First-principles data

formula & case & method & remark & result \\
\hline
a-SiO$_2$ (4.1 OH/nm²) & C atom (in C2H2; bonded to H and C, and to O of the surface) of reacted C2H2 (inserted into a surface Si-O bond), adsorption density 0.69 nm⁻² & HSE06 ΔSCF on r²SCAN+rVV10 geometries & its lab check passed, but had no case like this; one small patch, and a learned potential made the glass; the surface is metastable, as it has a lower form; other products may be lower & C 1s core ionization energy (relative to the vacuum level of the surface with no adsorbate, calibrated using one experimental peak) 292.65 eV \\
uncovered (110) face of molybdenum & C atom (in CH3Ga; bonded to 3 H and Ga) of reacted GaMe3 (split into CH3Ga (on Mo) and 2 × CH3 (on Mo)), adsorption density 0.89 nm⁻² & RPBE ΔSCF on r²SCAN+rVV10 geometries & its lab check passed, but had no case like this; other products may be lower & C 1s binding energy (referenced to the Fermi level, calibrated to one measured line) 283.70 eV \\